Calculated properties

When PtPdSi2 in #11 (-3% biaxial strain in the (001) plane, other dimensions held) is calculated with DFT-PBE, the N(E) within ~0.2 eV of EF is 0.230 states/eV per atom. We ran DFT-PBEsol on Cs2AuPI6 in P4/mmm (remark: doubtful: the k-mesh, or the interpolation on it, may be too coarse) and found that its N(E) within ~0.2 eV of EF is 0.183 states/eV per atom. When CoAu2Cu in #12 is calculated with DFT-PBEsol, the N(E) within ~0.2 eV of EF is 1.014 states/eV per atom, the spin polarization ratio near the Fermi energy is -72.22 % and the largest local magnetic moment (spin contribution) is 1.711 μ_B. We ran DFT-PBE on VNiSi in #216 (on the lattice of TaNiSi) and found that its N(E) within ~0.2 eV of EF is 1.406 states/eV per atom, its average band velocity magnitude at EF is 1.121 10⁵ m/s, its spin polarization ratio near the Fermi energy is 91.62 %, its Hill-averaged shear modulus GH is 56.88 GPa, its E_Hill is 144.1 GPa and its second-order elastic constant C11 is 157.2 GPa.